| Crystal | Case | Theory | Remark | Nuclear quadrupole coupling constant C_Q of ⁷¹Ga [MHz] | Quadrupolar asymmetry |
|---|---|---|---|---|---|
| amorphous InGaZnO4 | Ga atom (bonded to 4 O; 3.92 Å from the defect) at an O vacancy holding one H (charge -1; as H on metal; the missing O was bonded to 1 In, 1 Ga and 1 Zn; nearest metals Ga at 1.4 Å, In at 1.7 Å, Zn at 2.2 Å, Zn at 3.3 Å and In at 3.5 Å) | r2SCAN meta-GGA | such values missed their lab check; a learned potential made the glass; metals trap two of the electrons, and in HSE06 such forms are almost never as stable as charge +1 | 21.8 | 0.16 |